PBEsol+DMFT gives rhombohedral GaFe3Mn2S8 (R-3m) a largest long-lived d-shell local moment in the paramagnetic state of 3.953 μB and a max. instantaneous d moment of 4.070 μB.

PBEsol+DMFT predicts that rhombohedral PtNiO3 (R-3) has a largest long-lived d-shell local moment in the paramagnetic state of 1.856 μB and a max. instantaneous d moment of 1.905 μB.

PBEsol+DMFT predicts that rhombohedral VGaMn3Se8 (R3m) (+1% biaxial strain in the (0001) plane, other dimensions held) has a largest long-lived d-shell local moment in the paramagnetic state of 2.533 μB and a max. instantaneous d moment of 2.934 μB.

PBEsol+DMFT predicts that cubic SnCo7 (Fm-3m) (on the lattice of Rh7Sn) has a largest long-lived d-shell local moment in the paramagnetic state of 1.804 μB, a max. instantaneous d moment of 1.966 μB and an effective mass enhancement of 6.519.

PBEsol+DMFT predicts that tetragonal AgPt2Fe (P4/mmm) has a largest long-lived d-shell local moment in the paramagnetic state of 2.674 μB and a max. instantaneous d moment of 2.881 μB.

PBEsol+DMFT gives trigonal Hf3VS4Te4 (P3m1) (+2.4% shear strain between [11-20] and [0001]) a largest long-lived d-shell local moment in the paramagnetic state of 1.239 μB, a max. instantaneous d moment of 2.216 μB and an effective mass enhancement of 2.080.

PBEsol+DMFT predicts that monoclinic Ir4Co4W (Cm) has a largest long-lived d-shell local moment in the paramagnetic state of 0.434 μB, a max. instantaneous d moment of 1.526 μB and an effective mass enhancement of 1.448.

PBEsol+DMFT gives monoclinic Ga4Al4Cr3 (Cm) a largest long-lived d-shell local moment in the paramagnetic state of 1.054 μB, a max. instantaneous d moment of 2.204 μB and an effective mass enhancement of 1.754.

PBEsol+DMFT gives tetragonal V2NdBaO5 (P4/mmm) a largest long-lived d-shell local moment in the paramagnetic state of 1.458 μB, a max. instantaneous d moment of 2.079 μB and an effective mass enhancement of 3.065.

PBEsol+DMFT gives tetragonal Fe4MoV5 (P4/mmm) a largest long-lived d-shell local moment in the paramagnetic state of 0.697 μB, a max. instantaneous d moment of 1.877 μB and an effective mass enhancement of 1.713.

PBEsol+DMFT gives orthorhombic Mn3As (Cmcm) (remark: not the ground state) a largest long-lived d-shell local moment in the paramagnetic state of 3.710 μB and a max. instantaneous d moment of 3.825 μB.

PBEsol+DMFT predicts that tetragonal Ni12Pt3Fe (P4/mmm) has a largest long-lived d-shell local moment in the paramagnetic state of 2.588 μB and a max. instantaneous d moment of 2.789 μB.

PBEsol+DMFT gives rhombohedral Sc2CoO (R-3m) (-2% uniaxial strain along [0001]) a largest long-lived d-shell local moment in the paramagnetic state of 0.247 μB, a max. instantaneous d moment of 1.422 μB and an effective mass enhancement of 1.281.

PBEsol+DMFT predicts that rhombohedral CrMn2SiS6 (R3) has a largest long-lived d-shell local moment in the paramagnetic state of 4.148 μB and a max. instantaneous d moment of 4.240 μB.

PBEsol+DMFT gives monoclinic AuFeSb4 (P2/m) (+1.5% biaxial strain in the (001) plane) a largest long-lived d-shell local moment in the paramagnetic state of 0.526 μB, a max. instantaneous d moment of 1.720 μB and an effective mass enhancement of 1.432.

PBEsol+DMFT predicts that Ti5Ge (P-62m) has a largest long-lived d-shell local moment in the paramagnetic state of 0.165 μB, a max. instantaneous d moment of 1.674 μB and an effective mass enhancement of 1.208.